Calculated properties

| Formula | System | Theory | Remark | s-orbital spin population in the atom's PAW sphere [electrons] | p-orbital spin population in the atom's PAW sphere [electrons] | Spin-up minus spin-down d occupation in the atom's PAW sphere [electrons] |
|---|---|---|---|---|---|---|
| a-InGaZnO4 (low density, 4.75 g/cc) | In atom (neighbours O at 2.04, 2.06, 2.10 and 2.10 Å; nearest metal Zn at 3.03 Å; 4.46 Å from the defect) at an O vacancy (charge +1; the missing O was bonded to 2 In and 1 Ga; nearest metals In at 1.6 Å, Ga at 1.9 Å, Zn at 2.5 Å, In at 2.8 Å and Ga at 3.0 Å) | HSE06 on r²SCAN geometries | a learned potential made the glass; this form is never the stable one in HSE06 | 0.003 | 0.003 | 0.001 |